Task: estimate the r2SCAN result for SrCaAu<sub>2</sub>In<sub>4</sub> (space group Amm2).
Answer: wavelength (dip in reflectance) 660 nm and reflectance (dip in reflectance) 56 %

Q: What does r2SCAN give for Sr2ZnIn3 (space group Pmm2)?
A: The wavelength (dip in reflectance) is 440 nm and the reflectance (dip in reflectance) is 40 %.

Task: estimate the r2SCAN result for Ti2Ni3Zn2 (space group R-3m).
Answer: wavelength (dip in reflectance) 440 nm and reflectance (dip in reflectance) 47 %

Q: What does r2SCAN give for Zr<sub>2</sub>AlSb<sub>3</sub> (space group P-4m2)?
A: The wavelength (dip in reflectance) is 650 nm and the reflectance (dip in reflectance) is 42 %.